gaseous SbHF2, name: difluorohydridoantimony by binary-encounter-Bethe (BEB) theory on Hartree-Fock orbitals with an ωB97M-V threshold (remark: not checked against measurements) => peak total electron-impact ionization cross section 5.77 Å², electron energy at the peak of the ionization cross section 90 eV
gaseous SeEtCl, name: chloro(ethyl)selenium by binary-encounter-Bethe (BEB) theory on Hartree-Fock orbitals with an ωB97M-V threshold (remark: not checked against measurements) => peak total electron-impact ionization cross section 12.7 Å², electron energy at the peak of the ionization cross section 68 eV
gaseous WBr3, name: tungsten tribromide by binary-encounter-Bethe (BEB) theory on Hartree-Fock orbitals with an ωB97M-V threshold (remark: not checked against measurements; Hartree-Fock's electronic state may differ from DFT's) => peak total electron-impact ionization cross section 16.2 Å², electron energy at the peak of the ionization cross section 64 eV
gaseous PdO, name: palladium monoxide by binary-encounter-Bethe (BEB) theory on Hartree-Fock orbitals with an ωB97M-V threshold (remark: not checked against measurements; Hartree-Fock's electronic state may differ from DFT's) => peak total electron-impact ionization cross section 7.00 Å², electron energy at the peak of the ionization cross section 90 eV
gaseous Ta(CF3)Cl4, name: tetrachloro(trifluoromethyl)tantalum by binary-encounter-Bethe (BEB) theory on Hartree-Fock orbitals with an ωB97M-V threshold (remark: not checked against measurements; Hartree-Fock's electronic state may differ from DFT's) => peak total electron-impact ionization cross section 18.5 Å², electron energy at the peak of the ionization cross section 86 eV
gaseous GeMe2Cl2, name: dichlorodimethylgermane by binary-encounter-Bethe (BEB) theory on Hartree-Fock orbitals with an ωB97M-V threshold (remark: not checked against measurements) => peak total electron-impact ionization cross section 14.8 Å², electron energy at the peak of the ionization cross section 70 eV
gaseous Ru(CO)4(PMe3), name: tetracarbonyl(trimethylphosphine)ruthenium by binary-encounter-Bethe (BEB) theory on Hartree-Fock orbitals with an ωB97M-V threshold (remark: not checked against measurements; Hartree-Fock's electronic state may differ from DFT's) => peak total electron-impact ionization cross section 26.8 Å², electron energy at the peak of the ionization cross section 84 eV
gaseous MgH(NMe2), name: (dimethylamido)hydridomagnesium by binary-encounter-Bethe (BEB) theory on Hartree-Fock orbitals with an ωB97M-V threshold (remark: not checked against measurements) => peak total electron-impact ionization cross section 11.6 Å², electron energy at the peak of the ionization cross section 66 eV
gaseous B(OH)3, name: trihydroxyborane by binary-encounter-Bethe (BEB) theory on Hartree-Fock orbitals with an ωB97M-V threshold (remark: not checked against measurements) => peak total electron-impact ionization cross section 6.72 Å², electron energy at the peak of the ionization cross section 97 eV
gaseous LaH2(OH), name: dihydrido(hydroxo)lanthanum by binary-encounter-Bethe (BEB) theory on Hartree-Fock orbitals with an ωB97M-V threshold (remark: not checked against measurements; Hartree-Fock's electronic state may differ from DFT's) => peak total electron-impact ionization cross section 8.76 Å², electron energy at the peak of the ionization cross section 64 eV
gaseous MoCl(CO)5, name: pentacarbonylchloromolybdenum by binary-encounter-Bethe (BEB) theory on Hartree-Fock orbitals with an ωB97M-V threshold (remark: not checked against measurements; Hartree-Fock's electronic state may differ from DFT's) => peak total electron-impact ionization cross section 20.1 Å², electron energy at the peak of the ionization cross section 88 eV
gaseous GeF, name: fluorogermylidyne radical by binary-encounter-Bethe (BEB) theory on Hartree-Fock orbitals with an ωB97M-V threshold => peak total electron-impact ionization cross section 4.47 Å²